amorphous InGaZnO4 quenched at 3 K/ps, O atom (bonded to 1 In, 1 Ga and 1 Zn; 3.15 Å from the defect) at interstitial H (charge -1; as H on metal; nearest metals In at 1.8 Å, Zn at 2.5 Å, Ga at 2.9 Å, In at 3.1 Å and Ga at 3.1 Å) by LAK on r2SCAN geometries (remark: such values missed their lab check; a learned potential made the glass; usually not the lowest form at this charge; includes a lasting rearrangement of the glass) -> nuclear quadrupole coupling constant C_Q of ¹⁷O 5.56 MHz
Ga-Zn-O in the amorphous phase (Ga:Zn at. ratio 2:1), O atom (bonded to 2 Ga and 1 Zn at 1.79 to 2.01 Å), defect-free, melt-quenched sample 7 by r2SCAN with semicore states (remark: such values missed their lab check; a learned potential made the glass) -> nuclear quadrupole coupling constant C_Q of ¹⁷O -4.43 MHz
amorphous In-Ga-Zn-O (In:Ga:Zn = 1:4:1), O atom (neighbours Ga at 1.87 Å (which has 5 O), Ga at 1.89 Å (5 O), In at 2.14 Å (6 O); 2.59 Å from the defect) at an O vacancy holding one H (charge -1; as H on metal; the missing O was bonded to 2 Ga; nearest metals Ga at 1.9 Å, Ga at 2.3 Å, Zn at 2.6 Å, Ga at 2.9 Å and Zn at 3.0 Å) by LAK on r2SCAN geometries (remark: such values missed their lab check; a learned potential made the glass; metals trap two of the electrons, and in HSE06 such forms are almost never as stable as charge +1) -> nuclear quadrupole coupling constant C_Q of ¹⁷O 3.60 MHz, EFG tensor asymmetry 0.64
amorphous In-Ga oxide (In:Ga = 1:5), O atom (bonded to 3 Ga; 2.65 Å from the defect) at an O vacancy (charge 0; the missing O was bonded to 3 Ga; nearest metals Ga at 1.4 Å, Ga at 1.7 Å, Ga at 2.1 Å, Ga at 3.1 Å and Ga at 3.6 Å) by HSE06 on r2SCAN geometries (remark: such values missed their lab check; a learned potential made the glass) -> nuclear quadrupole coupling constant C_Q of ¹⁷O 3.98 MHz
Ga-Zn-O in the amorphous phase (Ga:Zn at. ratio 1:5), O atom (bonded to 1 Ga and 2 Zn; to 2 Ga and 2 Zn without the defect; 2.33 Å from the defect) at an O vacancy holding one H (charge -1; as H on metal; the missing O was bonded to 1 Ga and 3 Zn; nearest metals Ga at 1.6 Å, Zn at 1.7 Å, Zn at 2.1 Å, Zn at 2.2 Å and Zn at 3.0 Å) by LAK on r2SCAN geometries (remark: such values missed their lab check; a learned potential made the glass; it may ionize in a larger cell; metals trap two of the electrons, and in HSE06 such forms are almost never as stable as charge +1) -> nuclear quadrupole coupling constant C_Q of ¹⁷O 2.93 MHz
In-Ga-O in the amorphous phase (In:Ga at. ratio 2:1), O atom (bonded to 2 In and 1 Ga; to 3 In and 1 Ga without the defect; 3.56 Å from the defect) at interstitial H (charge -1; as a hydroxyl; nearest metals Ga at 2.4 Å, In at 2.5 Å, In at 2.6 Å, In at 2.6 Å and In at 2.9 Å) by r2SCAN meta-GGA (remark: such values missed their lab check; a learned potential made the glass; it may ionize in a larger cell; metals trap two of the electrons, and in HSE06 such forms are almost never as stable as charge +1) -> nuclear quadrupole coupling constant C_Q of ¹⁷O 4.28 MHz, EFG tensor asymmetry 0.62
In-Zn-O in the amorphous phase (In:Zn at. ratio 5:1), O atom (bonded to 3 In and 1 Zn at 2.10 to 2.12 Å), defect-free, melt-quenched sample 4 by r2SCAN with semicore states (remark: such values missed their lab check; a learned potential made the glass) -> nuclear quadrupole coupling constant C_Q of ¹⁷O 2.98 MHz
In-Ga-O in the amorphous phase (In:Ga at. ratio 1:2), O atom (bonded to 1 In and 2 Ga at 1.84 to 2.17 Å), defect-free, melt-quenched sample 6 by r2SCAN with semicore states (remark: such values missed their lab check; a learned potential made the glass) -> nuclear quadrupole coupling constant C_Q of ¹⁷O -5.44 MHz